Calculated properties

According to r2SCAN+rVV10, a neutral missing S atom (site 2 of 3) in trigonal ordered SnS₁.₅Te₀.₅ [P3m1, No. 156] (24-atom supercell, referenced to the pure elements) (remark: doubtful: it includes the strain energy of another functional's geometry) has a formation energy of 2.0 eV. At the PBE level, a neutral Sb-on-Al antisite (next to 3 As and 1 Sb) in Al5PAs2Sb2 [Cm] (30-atom cell, from the pure elements) shows a formation energy of 2.2 eV. At the PW91 level, neutral Sn on the Hf site (8-fold site) in tetragonal Hf₂SnSiO₈ [I-4m2, No. 119] (24-atom supercell, referenced to the pure elements) (remark: doubtful: it includes the strain energy of another functional's geometry) shows a formation energy of 6.5 eV. At the PBE+D3 level, neutral Na on the Li site in monoclinic LiNaAg₂O₂ [C2/c, No. 15] (24-atom supercell, referenced to the pure elements) (remark: doubtful: it includes the strain energy of another functional's geometry) shows a formation energy of 0.6 eV. At the r2SCAN level, a neutral O interstitial in fcc La [Fm-3m] (36-atom cell, from the pure elements) shows a formation energy of -5.8 eV. According to PET-OMat-S (machine-learned potential), neutral Hf on the Ti site (site 2 of 2) in orthorhombic ordered Hf₀.₂₅Ti₀.₇₅O₂ [Immm, No. 71] (36-atom supercell, referenced to the pure elements) has a formation energy of -1.3 eV. At the SevenNet-0 (machine-learned potential) level, a neutral missing W atom in trigonal WTaSe₃Te [P3m1, No. 156] (24-atom supercell, referenced to the pure elements) (remark: doubtful: it includes the strain energy of another functional's geometry) shows a formation energy of 2.5 eV. At the SevenNet-l3i5 (machine-learned potential) level, a neutral Sc vacancy (site 3 of 3) in Sc5GaN6 [P-3m1] (48-atom cell, from the pure elements) shows a formation energy of 7.6 eV. According to MACE-MPA-0 (machine-learned potential), a neutral Cu interstitial in In2GaAlO6 [P-6m2] (30-atom cell, from the pure elements) has a formation energy of 3.3 eV. According to PET-OMat-S (machine-learned potential), a neutral missing Pd atom in monoclinic PdNi₃Ge₂Si₂ [Pm, No. 6] (32-atom supercell, referenced to the pure elements) has a formation energy of 1.9 eV. According to LDA, a neutral missing Sn atom in rhombohedral ordered Sn₀.₂Si₀.₈C [R3m, No. 160] (40-atom supercell, referenced to the pure elements) (remark: doubtful) has a formation energy of 4.5 eV. According to SevenNet-l3i5 (machine-learned potential), a neutral Zn-on-Te antisite in Zn4S2SeTe [Pm] (32-atom cell, from the pure elements) has a formation energy of 2.4 eV. According to WC, a neutral missing Cu atom in stannite-type Cu₂CdSnTe₄ (32-atom supercell, referenced to the pure elements) has a formation energy of 0.0 eV. According to SevenNet-0 (machine-learned potential), a neutral missing Sr atom in orthorhombic SrI₂ [Pnma, No. 62] (Sr-rich environment, 24 atoms per supercell) has a formation energy of 4.6 eV. According to PBE, a neutral O interstitial in TaNbC2 [R-3m] (28-atom cell, from the pure elements) has a formation energy of 1.9 eV. At the PBE level, a neutral missing Ga atom (next to 1 As and 3 Sb) in rhombohedral In₂Ga₂AsSb₃ [R3m, No. 160] (32-atom supercell, referenced to the pure elements) shows a formation energy of 2.4 eV.